Calculated properties

Calculations on diffusion of the pair of substitutional S and a vacancy on Si sites along the Σ11 (113)[1-10] symmetric tilt grain boundary in fluorite NiSi2 with RPBE (remark: not checked against measurements) yield a segregation energy from the same defect in bulk NiSi2 (negative if bound) of -1.33 eV.